Calculated properties

PET-OMAD-S (machine-learned potential) run on In3AlP2 (space group Ibam, No. 72) (remark: without LO-TO splitting) finished: top optical phonon = 418 cm-1
PBEsol run on AuCuAl2Te4 (space group I-42m, No. 121) (remark: without LO-TO splitting) finished: top optical phonon = 332 cm-1
HSE06 run on Cs2SeI4 (space group I4/mmm, No. 139), (001)-plane biaxial strain: +1.2% (remark: without LO-TO splitting) finished: top optical phonon = 137 cm-1
WC run on HfMnCoGe (space group F-43m) (remark: without LO-TO splitting) finished: top optical phonon = 262 cm-1